Computed values

CdHgZnTe3 (space group P3m1) was studied in mBJ, where its effective mass of electrons equals 0.10 m0.